- GaAs in F-43m, O on As's site at the coherent twin boundary on (111), a rotation twin, charge +1, relative to its site in the bulk on the polar fault's lower-energy side: PBEsol on rescaled r2SCAN geometries (VASP) (remark: not checked against measurements; uncertain by about 0.005 eV from the potential step across the fault) site energy ΔE in a hexagonal (h) stacking environment, 1.2 Å from the centre of the planar defect towards the cation-terminated face -0.057 eV, site energy at 2.1 Å from the fault center toward the anion face (cubic stacking) 0.008 eV